LDA gives a neutral Al vacancy defect (Vac_{Al}) (site 1 of 2) in In₄GaAl₂P₇ (space group No. 44) (28-site supercell) (remark: doubtful: the moment doesn't fit the electron count, so bands are partly filled on this k-mesh) a net spin magnetization integrated over the cell of 0.507 μB and a largest single-site spin moment (m_max) of 0.139 μB.
PBEsol gives a vanadium-for-Sn substitution in Zn₂SnSe₄ (space group No. 82) (sublattice concentration 1/5) a net spin magnetization integrated over the cell of 1 μB and a largest single-site spin moment (m_max) of 0.952 μB.
r²SCAN+rVV10 gives a neutral Ti-on-Cr antisite defect (Ti_{Cr}) in Cr₂TiO₄ (space group No. 15) (28-site supercell) (remark: doubtful: it relaxed to a cell whose proportions differ from the given one's by over 8%) a net spin magnetization integrated over the cell of 2.023 μB and a largest single-site spin moment (m_max) of 3.126 μB.
r²SCAN+rVV10 predicts that Cl substituting for O (next to 4 Mg and 2 Ni) in MgNiO2 (space group Pmmm) (1 in 24) (remark: doubtful) has a net spin magnetization integrated over the cell of 0.000 μB and a largest single-site spin moment (m_max) of 1.568 μB.
r²SCAN predicts that a P-for-S substitution (P_{S}) (site 2 of 5) in ordered Mg₀.₂Cd₀.₈S (space group No. 8) (sublattice concentration 1/15) (remark: doubtful) has a net spin magnetization integrated over the cell of 1 μB.
HISS predicts that a Cu-for-Hg substitution (Cu_{Hg}) in Cd₂HgS₃ (space group No. 1) (sublattice concentration 1/6) has a net spin magnetization integrated over the cell of 1 μB and a largest single-site spin moment (m_max) of 0.565 μB.
r²SCAN+rVV10 predicts that a Mg-for-Cu substitution (Mg_{Cu}) (site 1 of 2) in Cu₂NiSnO₄ (space group No. 10) (sublattice concentration 1/8) (remark: doubtful: the moment doesn't fit the electron count, so bands are partly filled on this k-mesh) has a net spin magnetization integrated over the cell of 7.833 μB and a largest single-site spin moment (m_max) of 1.658 μB.
LDA gives a neutral Mn-on-Ca antisite defect (Mn_{Ca}) (site 3 of 5) in Ca₅MnP₄ (space group No. 8) (30-site supercell) (remark: not the ground state; doubtful: the moment doesn't fit the electron count, so bands are partly filled on this k-mesh) a net spin magnetization integrated over the cell of 19.01 μB and a largest single-site spin moment (m_max) of 4.310 μB.
r²SCAN predicts that a neutral Sb vacancy defect (Vac_{Sb}) in ordered AlAs₀.₈Sb₀.₂ (space group No. 8) (50-site supercell) has a net spin magnetization integrated over the cell of 1 μB and a largest single-site spin moment (m_max) of 0.105 μB.
PBEsol gives a neutral Ti vacancy defect (Vac_{Ti}) (site 3 of 3) in Ti₅Co₄Pd (space group No. 123) (40-site supercell) (remark: doubtful) a net spin magnetization integrated over the cell of 8.089 μB.
LDA gives a neutral S-on-Ag antisite defect (S_{Ag}) in lenaite (silver iron sulfide) (40-site supercell) a net spin magnetization integrated over the cell of 1 μB and a largest single-site spin moment (m_max) of 3.239 μB.
vdW-DF predicts that a Co-for-Cu substitution (Co_{Cu}) in BaCu₂O₂ (space group No. 141) (sublattice concentration 1/12) has a net spin magnetization integrated over the cell of 2 μB and a largest single-site spin moment (m_max) of 1.814 μB.
optPBE-vdW gives a neutral Sc vacancy defect (Vac_{Sc}) (site 2 of 2) in ScAl₂N₃ (space group No. 156) (48-site supercell) (remark: doubtful: the moment doesn't fit the electron count, so bands are partly filled on this k-mesh) a net spin magnetization integrated over the cell of 1.947 μB and a largest single-site spin moment (m_max) of 0.389 μB.
DSH gives a Fe-for-Zn substitution (Fe_{Zn}) in wurtzite zinc telluride (space group No. 186) (sublattice concentration 1/18) a net spin magnetization integrated over the cell of 4 μB and a largest single-site spin moment (m_max) of 3.715 μB.
r²SCAN+D3(BJ)-ATM predicts that a neutral native Zr interstitial (Zrᵢ) in ordered Hf₀.₈Zr₀.₂S₀.₄Se₁.₆ (space group No. 156) (45-site supercell) (remark: doubtful) has a net spin magnetization integrated over the cell of 0.322 μB and a largest single-site spin moment (m_max) of 0.052 μB.
r²SCAN+D4 gives a neutral As vacancy (site 4 of 4) in Al2PAs (space group P3m1) (64-atom cell) (remark: doubtful) a net spin magnetization integrated over the cell of 1 μB.